Computed values

Crystal; Case; Theory; Remark; Shortest bond from adsorbate Si to surface W [Å]
SiH4 adsorbed on bare tetragonal W2N(001), of the β-Mo2N type; coverage 0.68 per nm², reacted: split into SiH (on W) and 3 × H (on W), 3 Si-H bonds opened; RPBE; the surface is metastable, as it has a lower form; 2.53